{"compound": "(101)-oriented alpha-cristobalite SiO2 with 4.9 Q3 Si-OH surface sites per nm²", "system": "band of the Si-O stretch of OH bonded to Hf and Si (one mode per cell) at the reacting site before the step Hf-O-H* + SiMe3(NMe2) → Hf-O-SiMe3* + HNMe2 (earlier: HfCl4 binds at O-H and loses Cl as HCl, then H2O replaces the grafted group's Cl with OH, releasing HCl (three times)), 1.6 nm² cell", "method": "r²SCAN+rVV10", "remark": "such values missed their lab check in r2SCAN+rVV10", "ω_harm [cm-1]": 851, "harmonic band position after H → D exchange [cm-1]": 859}